Calculated properties

[PBEsol on HSE06 geometries] wurtzite ZnO [P63mc], Cu on Zn's site next to Na on Zn's site, charge -1, spin 1/2, about Cs symmetry, nucleus: Zn with 4 O at 1.95 to 1.98 Å, 3.25 Å from the atom with the most spin, mean of 2 alike: ⁶⁷Zn electric quadrupole coupling e²qQ/h = 2.45 MHz, Voronoi spin population of the atom = 0.000 electrons